Q: What does r2SCAN give for NaNpMo2O8 [I-4, #82]?
A: The computed bandgap is 0.74 eV.

Q: What does HSE06 give for AgWSbO6 [P-31c, #163]?
A: The computed bandgap is 1.87 eV.

Task: estimate the r2SCAN result for V6InAl [Pm-3].
Answer: computed bandgap 0.00 eV

Q: What does HSE06 give for W3MoTe2Se4S2 [P3m1, #156]?
A: The computed bandgap is 0.20 eV.

Task: estimate the HSE06 result for NiTiO3 [P1, #1].
Answer: computed bandgap 3.65 eV

Q: What does r2SCAN give for RbCeRuH6 [F-43m, #216]?
A: The computed bandgap is 0.89 eV.

Q: What does HSE06 give for Ca3BN3 [P4/mmm, #123]?
A: The computed bandgap is 1.33 eV.

Q: What does r2SCAN give for FePdPtZn [I-4m2, #119]?
A: The computed bandgap is 0.00 eV.

Q: What does HSE06 give for RbAgCaCl4 [P2_1/m, #11]?
A: The computed bandgap is 4.89 eV.

Task: estimate the GW (G0W0@r²SCAN) result for Zn5TeSe4 [R3m, #160].
Answer: computed bandgap 1.74 eV

Task: estimate the HSE06 result for Cs2Ag2PdBr6 [C2/m, #12].
Answer: computed bandgap 2.38 eV

Q: What does HSE06 give for Ni2PdGe [P4/mmm]?
A: The computed bandgap is 0.00 eV.